Computed values

According to r²SCAN ΔSCF on r²SCAN+rVV10 geometries, a surface Mo atom (bonded to 10 Mo, and to O and S of the adsorbate; 0.2 Å above the adsorbate-free surface's top heavy atom) beside reacted SOCl2 (split into S (on Mo), O (on Mo) and 2 × Cl (on Mo)) on clean (110) surface of molybdenum (adsorbed at a surface density of 0.89 × 10¹⁴ per cm²) (remark: other products may be lower) has a Mo 3d5/2 core-level binding energy (CLBE, Fermi-level reference, aligned to one measured peak) of 228.11 eV, a Mo 3d5/2 binding energy shift relative to the substrate peak of 0.21 eV, an initial-state term of ΔEB(Mo 3d5/2) relative to the substrate line of 0.40 eV and a final-state (screening) contribution to the Mo 3d5/2 binding energy shift from the substrate line of -0.19 eV.